DFT results

At the transition-state theory on RPBE//r²SCAN+rVV10 level, the reaction H* + H* → H2(g) (recombinative desorption) at two top atoms that face each other across a trough (Ge-H and Ge-H) on hydrogen-terminated Si(110) surface (A = 1.25 nm² per surface cell) (remark: r2SCAN+rVV10 missed its lab check on barriers) shows a log10 of the rate constant of crossing the barrier in s⁻¹ (400 °C) of 2.1, a log10 of the rate constant of crossing the barrier in s⁻¹ (600 °C) of 5.0, a log10 of the rate constant of crossing the barrier in s⁻¹ (800 °C) of 6.8 and a log10 of the rate constant of crossing the barrier in s⁻¹ (1000 °C) of 8.1.
According to transition-state theory on HSE06-D3(BJ)//r²SCAN+rVV10, the reaction O-Mg(EtCp)* + O3 → O-Mg(EtCpO3)* (oxidant's insertion; following O-H* + Mg(EtCp)2 → O-Mg(EtCp)* + EtCpH; the grafted Mg is bonded to one O and one OH of the surface) on α-cristobalite SiO2(101) with 4.9 single silanols per nm² (1.63 nm² cell) (remark: not checked against measurements; one determinant describes ozone poorly) has a log10 of the rate constant of crossing the barrier in s⁻¹ (from the adsorbed state, 300 °C) of 7.6 and a log10 of the rate constant of crossing the barrier in s⁻¹ (from the adsorbed state, 400 °C) of 8.2.
At the transition-state theory on r²SCAN+rVV10 level, the reaction AsH2C(CH3)3(g) + Cl* → AsHC(CH3)3* + HCl(g) (exchange with a surface group; the molecule's H atom bonds to the surface group's Cl atom, and the rest of the molecule stays on the surface) at a surface Ga atom on otherwise clean GaP(001)-2×4 with mixed dimers (a neighbouring P bears H, 2.36 nm² cell) (remark: not checked against measurements; the barrier may be largely the molecule's release from another site; the products lie above the transition state) shows a log10 of the rate constant of crossing the barrier in s⁻¹ (from the adsorbed state, 400 °C) of 4.7, a log10 of the rate constant of crossing the barrier in s⁻¹ (from the adsorbed state, 550 °C) of 6.1 and a log10 of the rate constant of crossing the barrier in s⁻¹ (from the adsorbed state, 700 °C) of 7.1.
At the transition-state theory on HSE06-D3(BJ)//r²SCAN+rVV10 level, the etch step (*N)2(*NH)SiF + HF(g) → (*N)2SiF2···*NH2 (HF adding across the Si-N back bond (to *NH); biaxially strained by -2%) on β-Si3N4(0001) with 6.0 NH2 and 6.0 NH per nm² (1.44 nm² cell) (remark: r2SCAN+rVV10 missed its lab check on barriers; a lower path may exist) shows a log10 of the rate constant of crossing the barrier in s⁻¹ (from the adsorbed state, 25 °C) of -14.8, a log10 of the rate constant of crossing the barrier in s⁻¹ (from the adsorbed state, 250 °C) of -3.0 and a log10 of the rate constant of crossing the barrier in s⁻¹ (from the adsorbed state, 600 °C) of 3.3.
According to transition-state theory on RPBE//r²SCAN+rVV10, the reaction H2S → SH* + H* (dissociative adsorption) on Ge(100)-p(2×2) with tilted dimers and no adsorbates (A = 1.28 nm² per surface cell) (remark: r2SCAN+rVV10 missed its lab check on barriers) has a log10 of the rate constant of crossing the barrier in s⁻¹ (from the adsorbed state, 100 °C) of 10.0, a log10 of the rate constant of crossing the barrier in s⁻¹ (from the adsorbed state, 200 °C) of 10.4, a log10 of the rate constant of crossing the barrier in s⁻¹ (from the adsorbed state, 300 °C) of 10.6 and a log10 of the rate constant of crossing the barrier in s⁻¹ (from the adsorbed state, 400 °C) of 10.8.
According to transition-state theory on RPBE//r²SCAN+rVV10, the reaction O-InMe2* + H2O → O-InMe(OH)* + CH4 (co-reactant's ligand exchange; following O-H* + InMe3 → O-InMe2* + CH4; the grafted In is bonded to one O and one OH of the surface) on hydroxylated α-Al2O3(0001), with 15.3 bridging OH per nm² (1.37 nm² cell) (remark: r2SCAN+rVV10 missed its lab check on barriers) has a log10 of the rate constant of crossing the barrier in s⁻¹ (from the adsorbed state, 300 °C) of 5.5 and a log10 of the rate constant of crossing the barrier in s⁻¹ (from the adsorbed state, 400 °C) of 6.7.
According to transition-state theory on ωB97M-V//r²SCAN+rVV10, the reaction O-H* + SiH3(NiPr2) → O-SiH3* + HNiPr2 (first ligand exchange) on GaN(0001), with OH on three in four of the top Ga atoms and H2O on the rest (1.05 nm² cell) (remark: r2SCAN+rVV10 missed its lab check on barriers; other bonds change too; the polar slab has an unscreened field) has a log10 of the rate constant of crossing the barrier in s⁻¹ (from an intermediate, 100 °C) of 8.5, a log10 of the rate constant of crossing the barrier in s⁻¹ (from an intermediate, 200 °C) of 9.3, a log10 of the rate constant of crossing the barrier in s⁻¹ (from an intermediate, 300 °C) of 9.9 and a log10 of the rate constant of crossing the barrier in s⁻¹ (from an intermediate, 400 °C) of 10.3.
At the transition-state theory on HSE06-D3(BJ)//r²SCAN+rVV10 level, the reaction O-H* + O-HfCl3* → (O)2HfCl2* + HCl (later ligand exchange; following O-H* + HfCl4 → O-HfCl3* + HCl; the grafted Hf is bonded to two O and one OH of the surface) on amorphous Ta2O5 with 4.7 OH per nm² (1.27 nm² cell) (remark: r2SCAN+rVV10 missed its lab check on barriers; may be largely strain; one patch of a glass that a learned potential made; the products lie above the transition state) shows a log10 of the rate constant of crossing the barrier in s⁻¹ (100 °C) of 0.9, a log10 of the rate constant of crossing the barrier in s⁻¹ (200 °C) of 3.5, a log10 of the rate constant of crossing the barrier in s⁻¹ (300 °C) of 5.1 and a log10 of the rate constant of crossing the barrier in s⁻¹ (400 °C) of 6.3.
At the transition-state theory on HSE06-D3(BJ)//r²SCAN+rVV10 level, the etch step Cl2(g) → 2 Cl (each on 1 Si) (Cl2 breaking its Cl-Cl bond) on uncovered 4H-SiC(11-20) (surface area of 1.07 nm² per cell) (remark: not checked against measurements; a spin crossing wasn't calculated; the path was followed in a higher electronic state; the saddle may be that of another motion) shows a log10 of the rate constant of crossing the barrier in s⁻¹ (from the adsorbed state, 25 °C) of 11.5, a log10 of the rate constant of crossing the barrier in s⁻¹ (from the adsorbed state, 250 °C) of 11.9 and a log10 of the rate constant of crossing the barrier in s⁻¹ (from the adsorbed state, 600 °C) of 12.1.
According to transition-state theory on HSE06-D3(BJ)//r²SCAN+rVV10, the reaction O-H* + O-Ti(OiPr)3* → (O)2Ti(OiPr)2* + iPrOH (later ligand exchange; following O-H* + Ti(OiPr)4 → O-Ti(OiPr)3* + iPrOH; the grafted Ti is bonded to two O and one OH of the surface) on monoclinic HfO2(001) hydroxylated to 7.6 bridging OH/nm² (in-plane supercell area of 1.06 nm²) (remark: r2SCAN+rVV10 missed its lab check on barriers; the products lie above the transition state; this method's largest rise lies between other states) has a log10 of the rate constant of crossing the barrier in s⁻¹ (100 °C) of 5.7, a log10 of the rate constant of crossing the barrier in s⁻¹ (200 °C) of 7.2, a log10 of the rate constant of crossing the barrier in s⁻¹ (300 °C) of 8.3 and a log10 of the rate constant of crossing the barrier in s⁻¹ (400 °C) of 9.0.
According to transition-state theory on HSE06-D3(BJ)//r²SCAN+rVV10, the reaction Si(SiH3)4(g) + H* → Si(SiH3)3* + SiH4(g) (exchange with a surface group; the two bonds swap partners) at a surface Si atom on (001)-oriented silicon with a chemisorbed hydrogen adlayer (2×1 reconstruction) (in-plane supercell area of 2.36 nm²) (remark: not checked against measurements) has a log10 of the rate constant of crossing the barrier in s⁻¹ (from the adsorbed state, 400 °C) of -6.7, a log10 of the rate constant of crossing the barrier in s⁻¹ (from the adsorbed state, 600 °C) of -2.4, a log10 of the rate constant of crossing the barrier in s⁻¹ (from the adsorbed state, 800 °C) of 0.4 and a log10 of the rate constant of crossing the barrier in s⁻¹ (from the adsorbed state, 1000 °C) of 2.2.
At the transition-state theory on rev-vdW-DF2//r²SCAN+rVV10 level, the reaction Me* + H* → CH4 (ligand's removal by adsorbed hydrogen; following CH4 → Me* + H*) on bare W(110) (1.13 nm² cell) (remark: not checked against measurements) shows a log10 of the rate constant of crossing the barrier in s⁻¹ (from an intermediate, 100 °C) of -7.2, a log10 of the rate constant of crossing the barrier in s⁻¹ (from an intermediate, 200 °C) of -2.6, a log10 of the rate constant of crossing the barrier in s⁻¹ (from an intermediate, 300 °C) of 0.5 and a log10 of the rate constant of crossing the barrier in s⁻¹ (from an intermediate, 400 °C) of 2.6.
According to transition-state theory on r²SCAN+rVV10, the reaction AsH2C(CH3)3(g) + CH3* → AsHC(CH3)3* + CH4(g) (exchange with a surface group; the molecule's H atom bonds to the surface group's C atom, and the rest of the molecule stays on the surface) at a surface Ga atom at the trench's edge on β2(2×4) GaAs (001) slab with an otherwise bare surface (H on an adjacent As, 2.55 nm² surface cell) (remark: not checked against measurements) has a log10 of the rate constant of crossing the barrier in s⁻¹ (from the adsorbed state, 400 °C) of 1.5, a log10 of the rate constant of crossing the barrier in s⁻¹ (from the adsorbed state, 550 °C) of 3.5 and a log10 of the rate constant of crossing the barrier in s⁻¹ (from the adsorbed state, 700 °C) of 4.9.
According to transition-state theory on HSE06-D3(BJ)//r²SCAN+rVV10, the ligand transfer F* + AlCl(CH3)2 → Cl* + AlF(CH3)2, which hands Cl to a top La atom (originally bonded to 9 F; already with 2 Cl in place of as many F) on (0001) surface of LaF3 (surface area of 1.33 nm² per cell) (remark: r2SCAN+rVV10 missed its lab check on barriers; a higher saddle may lie on the way; a lower path may exist; the products lie above the transition state; the saddle may be that of another motion) has a log10 of the rate constant of crossing the barrier in s⁻¹ (from the adsorbed state, 150 °C) of 5.4, a log10 of the rate constant of crossing the barrier in s⁻¹ (from the adsorbed state, 250 °C) of 6.8 and a log10 of the rate constant of crossing the barrier in s⁻¹ (from the adsorbed state, 350 °C) of 7.8.
At the transition-state theory on r²SCAN+rVV10 level, the reaction CH3(g) + H* → CH4(g) (abstraction by a radical) at a surface N adatom on H-passivated InN(0001) (2×2) surface with N adatoms (A = 1.30 nm² per surface cell) (remark: this method missed its lab check on barriers; a higher saddle may lie on the way; an electron probably moves on adsorption; the barrier may be largely the molecule's release from another site; the surface has already gained unpaired spins) shows a log10 of the rate constant of crossing the barrier in s⁻¹ (from the adsorbed state, 400 °C) of 5.7, a log10 of the rate constant of crossing the barrier in s⁻¹ (from the adsorbed state, 550 °C) of 7.1 and a log10 of the rate constant of crossing the barrier in s⁻¹ (from the adsorbed state, 700 °C) of 8.1.
According to transition-state theory on RPBE//r²SCAN+rVV10, the reaction OH* + NH3 → NH2* + H2O (surface group's replacement) on amorphous InGaZnO4 with 6.9 OH per nm² (1.16 nm² cell) (remark: not checked against measurements; a higher saddle may lie on the way; one patch of a glass that a learned potential made; the barrier may be largely the molecule's release from another site) has a log10 of the rate constant of crossing the barrier in s⁻¹ (from the adsorbed state, 400 °C) of 4.8.
According to transition-state theory on RPBE//r²SCAN+rVV10, the reaction O-H* + WF6 → O-WF5* + HF (first ligand exchange) on hydroxylated bixbyite In2O3(111) surface with a bridging OH density of 3.4 nm⁻² (A = 1.78 nm² per surface cell) (remark: r2SCAN+rVV10 missed its lab check on barriers; other bonds change too) has a log10 of the rate constant of crossing the barrier in s⁻¹ (from the adsorbed state, 100 °C) of 10.8, a log10 of the rate constant of crossing the barrier in s⁻¹ (from the adsorbed state, 200 °C) of 11.2, a log10 of the rate constant of crossing the barrier in s⁻¹ (from the adsorbed state, 300 °C) of 11.5 and a log10 of the rate constant of crossing the barrier in s⁻¹ (from the adsorbed state, 400 °C) of 11.7.